{"compound": "MgPt2In", "space_group": "I4/mmm", "method": "r2SCAN+SOC", "near-Fermi-level density of states (DOS, window half-width ≈ 0.4 eV) [states/eV per atom]": 0.275}
{"compound": "Rh3PtTe8", "space_group": "C2/m", "system": "neutral rhodium-on-tellurium antisite defect (site 1 of 3), 36-atom cell", "method": "r2SCAN+SOC", "near-Fermi-level density of states (DOS, window half-width ≈ 0.4 eV) [states/eV per atom]": 0.511}